Calculated properties

DFT-PBE gives CrCTe (Pmn21, no. 31) (-2% (010) biaxial strain) a lattice constant a of 3.326 Å, a lattice constant b of 4.813 Å, a lattice constant c of 5.673 Å, a density of 7.008 g/cm³, a mean distance to the nearest neighbour of 2.065 Å and a shortest distance from C to its first shell of neighbours of 2.012 Å.
BLYP+D3(BJ) gives Ga2SeS (P63mc) (-1.5% biaxial strain in the (0001) plane) a hole mass (harmonic mean over directions) of 0.267 m_e, an energy relative to the unstrained cell of 3.659 meV/atom and a mean in-plane stress, positive in tension of -1.856 GPa.
DFT (LDA) gives In2GaAsSb2 (P3m1, no. 156) a volume of 29.4 Å³/atom.
PBE+D3(BJ)+SOC predicts that a sheet of InSe has a lowest optical phonon at the zone centre (negative if imaginary) of 35.59 cm⁻¹.
EAM (force field) gives FeCo2Pt (Pmm2, no. 25) (uniaxially strained by +1.6% along [010]) a volume of 11.7 Å³/atom.
MACE-MPA-0+D3(BJ) (machine-learned potential) gives GaAlP2 (Cm, no. 8) (ordered, space group Cm, 50% unlike pairs) a volume of 20.3 Å³/atom.
PET-MAD-S 1.6 (machine-learned potential) gives VTa2CN2 (P3m1) a lowest optical phonon at the zone centre (negative if imaginary) of 111.8 cm⁻¹.
optB88-vdW predicts that cubic lead titanate (Pm-3m, no. 221) has a theoretical smallest direct gap of 1.726 eV.
DFT-PBE gives MnPbBi (Fddd, no. 70) a formation energy of 0.20 eV/atom.
DFT-PBEsol predicts that RbCu4Te3 (P4/mmm, no. 123) (+3% (001) biaxial strain) has a theoretical band gap of 0.00 eV.
DFT (r2SCAN) predicts that GaAlAs2 (Cm, no. 8) (remark: doubtful: it includes the strain energy of another functional's geometry) has a formation energy of -0.53 eV/atom.
DFT-PBE gives a sheet of Sn2SSe3 (remark: doubtful) an ionization energy of 6.18 eV.